Computed values

Ca6Al7O16 (I-43d), (110) surface, ending in O over CaAlO, CaO, half a plane of O and Al
functional: DFT-r2SCAN
work function: 2.93 eV
experiment: Ca6Al7O16 (C12A7 electride, I-43d): work function = 2.4 eV